Simulation summary

Formula, Space group, System, Theory, Result
W2AlB2, Cmmm, spin-orbit: if heavy, "the Boltzmann equation for a metal (on r2SCAN's electron-phonon coupling, with PBEsol's spin-orbit correction)", "phonon-limited resistivity at 300 K in r2SCAN, with any correction for spin-orbit coupling 14.52 μΩ cm; phonon-limited resistivity at 300 K along the best direction 7.21 μΩ cm; ratio of the highest to the lowest resistivity by direction 5.94; mean free path of electrons at 300 K in r2SCAN, with any correction for spin-orbit coupling 8.9 nm; Drude lifetime of the electrons at 300 K in r2SCAN, with any correction for spin-orbit coupling 13.5 fs; resistivity at 300 K of a square wire 8 nm wide in r2SCAN, with any correction for spin-orbit coupling 12.6 μΩ cm"
Sc3Pd4Ge4, Immm, spin-orbit: if heavy, "phonons alone in r2SCAN, at 300 K", "phonon-limited resistivity at 300 K in r2SCAN, with any correction for spin-orbit coupling 66.33 μΩ cm; mean free path of electrons at 300 K in r2SCAN, with any correction for spin-orbit coupling 3.9 nm"
Zr12Tl3Sn, Im-3m, spin-orbit: if heavy, "the Boltzmann equation for a metal (on r2SCAN's electron-phonon coupling, with PBEsol's spin-orbit correction)", "phonon-limited resistivity at 300 K in r2SCAN, with any correction for spin-orbit coupling 41.65 μΩ cm; phonon-limited resistivity at 300 K along the best direction 41.65 μΩ cm; ratio of the highest to the lowest resistivity by direction 1.00; mean free path of electrons at 300 K in r2SCAN, with any correction for spin-orbit coupling 4.5 nm; Drude lifetime of the electrons at 300 K in r2SCAN, with any correction for spin-orbit coupling 9.9 fs; resistivity at 300 K of a square wire 8 nm wide in r2SCAN, with any correction for spin-orbit coupling 64.1 μΩ cm"
LaYPd4, "F-43m, cubic", spin-orbit: if heavy, "phonons alone in r2SCAN, at 300 K", "phonon-limited resistivity at 300 K in r2SCAN, with any correction for spin-orbit coupling 59.14 μΩ cm; mean free path of electrons at 300 K in r2SCAN, with any correction for spin-orbit coupling 5.6 nm"
B2 ScIr, Pm-3m, spin-orbit: if heavy, "the Boltzmann equation for a metal (on r2SCAN's electron-phonon coupling, with PBEsol's spin-orbit correction)", "phonon-limited resistivity at 300 K in r2SCAN, with any correction for spin-orbit coupling 4.73 μΩ cm; phonon-limited resistivity at 300 K along the best direction in r2SCAN, with any correction for spin-orbit coupling 4.73 μΩ cm; ratio of the highest to the lowest resistivity by direction in r2SCAN, with any correction for spin-orbit coupling 1.00; mean free path of electrons at 300 K in r2SCAN, with any correction for spin-orbit coupling 94.4 nm; Drude lifetime of the electrons at 300 K in r2SCAN, with any correction for spin-orbit coupling 127.6 fs; resistivity at 300 K of a square wire 8 nm wide in r2SCAN, with any correction for spin-orbit coupling 34.9 μΩ cm"